DFT results

With hybrid DFT (HSE06), we obtain for Si on Ta's site in Ta3N5 [Cmcm] (on the 8f site with 6 N neighbours at a mean 2.09 Å) a nearest-neighbour Si–N distance, charge state +3 of 1.77 Å, a silicon displacement from the lattice site in the +3 charge state of 0.63 Å, a nearest-neighbour Si–N distance, charge state -1 of 1.75 Å and a silicon displacement from the lattice site in the -1 charge state of 0.22 Å.